DFT results

At the DFT-r2SCAN level, the (101) surface of NdMnPO [P4/nmm] (ending in P over MnO) (remark: 4f levels left out) shows a filled surface states above valence top of 0.26 eV and a tensile surface stress averaged over directions of 0.9 N/m.
At the DFT-r2SCAN level, the (102) surface of F4KSm [Pnma, No. 62] (F-terminated, with KF beneath) (remark: 4f levels left out) shows a filled surface states above valence top of 0.52 eV, an empty surface states below conduction bottom of 1.02 eV and a tensile surface stress averaged over directions of 0.1 N/m.
At the r²SCAN+rVV10 level, the (001) surface of Al2Br7K [P21/c, No. 14] (Al-terminated, with Br beneath) shows a filled surface states above valence top of 0.49 eV and a tensile surface stress averaged over directions of 0.0 N/m.
According to r²SCAN+U, the (10-1) surface of H3O8VY3 [P21/m, No. 11] (Y-terminated, with O3H2 beneath) has a filled surface states above valence top of 0.33 eV and a tensile surface stress averaged over directions of 0.8 N/m.
According to DFT-r2SCAN, the (111) surface of ZnAl2S4 [Fd-3m] (ending in half a plane of Al over S) has a filled surface states above valence top of 1.61 eV and a tensile surface stress averaged over directions of -3.7 N/m.
According to DFT-r2SCAN, the (11-20) surface of hexagonal K2SiF6 [P63mc] (ending in 2 F over K2SiF2) has a filled surface states above valence top of 0.48 eV, an empty surface states below conduction bottom of 0.51 eV and a tensile surface stress averaged over directions of 0.0 N/m.
At the DFT-r2SCAN level, the (110) surface of SrBi2Nb2O9 [Cmc21] (ending in O over Bi, O and NbO) shows a filled surface states above valence top of 0.63 eV, an empty surface states below conduction bottom of 0.14 eV and a tensile surface stress averaged over directions of -0.7 N/m.
According to DFT-r2SCAN, the (11-20) surface of BaMgO8Si2Sr2 [P-3m1, No. 164] (terminated by 2 O, with BaSr2MgSi2O4 beneath) has a filled surface states above valence top of 0.54 eV, an empty surface states below conduction bottom of 1.19 eV and a tensile surface stress averaged over directions of 0.6 N/m.
At the DFT-r2SCAN level, the (0001) surface of MoO12Y6 [R-3, No. 148] (terminated by 3 O, with 3 O and 3 Y beneath) shows a filled surface states above valence top of 0.18 eV and a tensile surface stress averaged over directions of 1.8 N/m.
At the r²SCAN+U level, the (10-14) surface of Cr2(SO4)3 [R-3] (ending in O over CrO2) shows a filled surface states above valence top of 0.22 eV, an empty surface states below conduction bottom of 0.97 eV and a tensile surface stress averaged over directions of -0.1 N/m.
According to DFT-r2SCAN, the (110) surface of GeMg2N4Sn [Pmn21, No. 31] (SnN-terminated, with Mg beneath) has a filled surface states above valence top of 0.51 eV, an empty surface states below conduction bottom of 0.41 eV and a tensile surface stress averaged over directions of -0.2 N/m.
According to r²SCAN+U, the (001) surface of CoO6SbSr2 [C2/m, No. 12] (terminated by a half-occupied layer of Co, with O beneath) has a filled surface states above valence top of 0.24 eV and a tensile surface stress averaged over directions of -1.4 N/m.